Calculated properties

Crystal  Symmetry  System  Theory  Result
cubic barium aluminum tantalate  Fm-3m  initialized in the R-3 phase  MACE-MPA-0 (machine-learned potential)  modulus of rigidity (Hill average) 93.41 GPa; aggregate Young's modulus Y (VRH) 234.6 GPa; C11 240.8 GPa; C12 119.7 GPa; C44 125.0 GPa; energy relative to the Fm-3m phase 0.00 meV/atom
Sn2ZnO3  Cmm2  at 3 GPa  SevenNet-l3i5+D3(BJ) (machine-learned potential)  cell volume per atom 15 Å^3/atom